Calculated properties

Calculations on an O atom (neighbours Ga at 1.82 Å (which has 4 O), Ga at 1.89 Å (4 O), In at 2.31 Å (4 O); 2.71 Å from the defect) at an O vacancy (charge +1; the missing O was bonded to 1 In and 2 Ga; nearest metals In at 1.2 Å, Ga at 2.6 Å, Ga at 3.1 Å, Ga at 3.3 Å and Zn at 3.4 Å) in amorphous In-Ga-Zn oxide (In:Ga:Zn = 1:4:1) with LAK on r²SCAN geometries (remark: not checked against measurements; a learned potential made the glass; this form is never the stable one in HSE06) yield an A_iso(¹⁷O) of -97.0 MHz, a ¹⁷O hyperfine principal value (smallest in magnitude) of -86.0 MHz, a ¹⁷O HFC tensor principal value of intermediate magnitude of -86.0 MHz and a largest-magnitude principal value of the ¹⁷O hyperfine tensor of -119 MHz. Calculations on the band of the O-H stretch of hydrogen-bonded OH bonded to two Al (2 modes per cell) at the reacting site before the step O-H* + MoCl5 → O-MoCl4* + HCl on hydroxylated α-Al2O3(0001), with 15.3 bridging OH per nm² (1.4 nm² cell) with rev-vdW-DF2 (remark: such values missed their lab check in r2SCAN+rVV10) yield a harmonic vibrational frequency (intensity-weighted average) of 3425 1/cm. Calculations on dissociative electron attachment to gas-phase MoHF yielding H⁻ and MoF with B2GP-PLYP-D3(BJ)//ωB97X-D3(BJ) (remark: not checked against measurements) yield a thermochemical threshold at 0 K of 2.02 eV. Calculations on the gas-phase dissociation Ir(hfac)(cod)⁺ → Ir(hfac)⁺ + cod (cod: 1,5-cyclooctadiene, hfac: hexafluoroacetylacetonato) with ωB97M-V//ωB97X-D3(BJ) (remark: not checked against measurements) yield a dissociation energy at 0 K of 5.53 eV.